First-principles data

thermal ALD of Rh on Rh(211) from Rh(CH2CHCH2)3, then N2H4, doses: 10 Pa for 2 s then 100 Pa for 10 s, with 5 s purges | a mean-field microkinetic model on rev-vdW-DF2 (worse than guessing on published processes) (remark: this model missed its lab check; every site acts as a step edge in the model; the precursor already loosens a ligand as it lands; the model has no sink for the precursor's carbon, so any that stays limits growth; no sign that the precursor is stable; the precursor may go on decomposing, so the real window may end far lower; the film may be impure; the window has gaps) | highest temperature of the ALD window (scanned from 50 to 400 °C): 400 °C